1. Pd₆GaGe (space group #123): r2SCAN real dielectric function ε_1(633 nm) -1.9, Im(ε) at 633 nm 41
2. Sc₂Ni₃IrSi₄ (space group #115): r2SCAN N(E_F) including spin-orbit coupling 0.37 per eV per atom, E_coh with spin-orbit coupling 5.55 eV per atom